Calculated properties

HfPtS$_{3}$Se (P3m1, no. 156) by DD-r²SCANH -> computed band gap 1.22 eV
Mg1 Mn3 S1 Se1 Te2 (Pm), in the MgCd3SeSTe2 lattice by HSE -> magnetic moment 1.88 μB per atom
RbNaPtH$_{2}$ (R3m, no. 160) by GGA-PBEsol (remark: without LO-TO splitting) -> highest zone-center phonon 2053 cm⁻¹
NaLi$_{4}$NBr$_{2}$ (R$\bar{3}$m, no. 166) by GGA-PBEsol -> hole mass (harmonic mean over directions) 1.034 m_e
Ge$_{9}$C (R3m, no. 160), [0001] axis strained uniaxially by -1.6% by GGA-PBEsol -> lowest optical phonon at the zone centre (negative if imaginary) 45.65 cm⁻¹
BaZnGa (P-6m2) by HISS -> elastic constant C13 20.75 GPa, elastic constant C33 53.52 GPa, elastic constant C44 14.89 GPa, Poisson's ratio (Hill average) 0.345, longitudinal speed of sound in a polycrystal 3.108 km/s, transverse speed of sound in a polycrystal 1.514 km/s
Zr2PdSb3 (P-4m2) by MACE-MPA-0 (machine-learned potential) (remark: without LO-TO splitting) -> highest zone-center phonon 163 cm⁻¹
Ba2Ag3Ga (Pmm2) by r²SCAN -> density 6.307 g/cm³, mean distance to the nearest neighbour 2.972 Å, lattice constant a 4.421 Å, lattice constant b 4.823 Å, lattice constant c 8.249 Å, mean distance from the Ag site to its 3 nearest neighbours 2.798 Å
Ni2B (I4/mcm), +1% biaxial strain in the (001) plane by GGA-PBEsol (remark: without LO-TO splitting) -> highest zone-center phonon 482 cm⁻¹
Ti$_{3}$VC$_{2}$Ge$_{2}$ (P3m1, no. 156) by r²SCAN -> volume 12.9 Å³ per atom
Zr$_{2}$Co$_{2}$Ag (Immm, no. 71), (001) plane strained biaxially by +0.75% by GGA-PBEsol -> volume 16.1 Å³ per atom
SbRh$_{3}$ (Pm$\bar{3}$m, no. 221), (001) plane strained biaxially by -1.2% by r²SCAN (remark: without LO-TO splitting) -> highest zone-center phonon 239 cm⁻¹
ordered Sr$_{0.5}$Ca$_{0.5}$LaPd$_{2}$As$_{2}$ (C2/m, no. 12) by BEEF-vdW -> volume 23.2 Å³ per atom
LuZnGa$_{2}$ (P4/mmm, no. 123) by GGA-PBEsol -> density of states within about 0.2 eV of the Fermi level 0.264 states/eV per atom, mean Fermi velocity 9.250 10⁵ m/s, shear modulus (Hill average) 60.22 GPa, Young's modulus (Hill average) 146.1 GPa, elastic constant C11 151.6 GPa, elastic constant C12 47.49 GPa
PbSn$_{3}$Se$_{4}$ (Cmmm, no. 65) by PET-OMat-S (machine-learned potential) -> formation energy -0.47 eV per atom
K$_{2}$PdH$_{6}$ (Fm$\bar{3}$m, no. 225) by GGA-PBEsol -> static dielectric constant 5.9
L12 LaSn$_{3}$ (Pm$\bar{3}$m, no. 221) by r²SCAN (remark: doubtful) -> density of states within about 0.2 eV of the Fermi level 0.565 states/eV per atom
Sc$_{3}$Au$_{2}$Pt (P4/mmm, no. 123) by r²SCAN -> density 10.66 g/cm³, mean distance to the nearest neighbour 2.889 Å, lattice constant a 3.355 Å, lattice constant c 10.02 Å, mean distance from the Pt site to its 8 nearest neighbours 2.858 Å
NaLi$_{2}$YSb$_{2}$ (P$\bar{3}$m1, no. 164) by LDA -> density of states within about 0.2 eV of the Fermi level 0.068 states/eV per atom
BaSn$_{2}$N$_{2}$ (R$\bar{3}$m, no. 166) by rev-vdW-DF2 -> shear modulus (Hill average) 27.95 GPa, Young's modulus (Hill average) 70.91 GPa, elastic constant C11 111.4 GPa, elastic constant C12 55.15 GPa, elastic constant C13 38.75 GPa, elastic constant C33 43.58 GPa
CsZnScF$_{6}$ (P312, no. 149) by GGA-PBEsol -> formation energy -3.18 eV per atom
NaTi$_{2}$BiO$_{6}$ (R3, no. 146) by HSE -> volume 11.7 Å³ per atom
YZrPb (P4/nmm, no. 129) by r²SCAN -> density of states within about 0.2 eV of the Fermi level 0.620 states/eV per atom
Na$_{2}$InBiIBr$_{5}$ (P1, no. 1) by r²SCAN -> transverse speed of sound in a polycrystal 1.107 km/s, elastic Debye temperature 113.0 K
KB$_{3}$S$_{5}$ (P1, no. 1) by evGW0@r²SCAN -> computed band gap 4.66 eV
RuRh$_{2}$Ag (P3m1, no. 156), fixed RuCo$_{2}$Ag cell by MS2 -> density of states within about 0.2 eV of the Fermi level 1.194 states/eV per atom, mean Fermi velocity 3.378 10⁵ m/s
Ta$_{2}$HfC$_{3}$ (Immm, no. 71), fixed Ta$_{2}$TiC$_{3}$ cell by GGA-PBEsol -> density of states within about 0.2 eV of the Fermi level 0.261 states/eV per atom, Drude plasma energy (mean over directions) 7.032 eV, resistivity times mean free path, ρλ (mean over directions) 8.704 10⁻¹⁶ Ω m²
RbScTe$_{2}$ (R$\bar{3}$m, no. 166), under uniaxial strain of +1% in the [1$\bar{1}$00] direction, other dimensions fixed by GGA-PBEsol (remark: doubtful) -> mean electronic relative permittivity 8.306, long-wavelength refractive index (mean over directions) 2.882
HfGaAl (Pmma) by HISS -> computed band gap 0.00 eV
Nb3Mo2Ru (P4/mmm) by LDA -> density of states within about 0.4 eV of the Fermi level 0.662 states/eV per atom
Pb6CdSe7 (I4/mmm) by HSE -> formation energy -0.60 eV per atom
MgSc2SiO6 (R-3) by SCAN+rVV10 (remark: doubtful) -> hole mass (harmonic mean over directions) 1.097 m_e